We ran DFT-r2SCAN on cubic perovskite CaFeO3 in Pm-3m (remark: without LO-TO splitting) and found that its highest-frequency Γ mode without LO–TO splitting is 626 1/cm.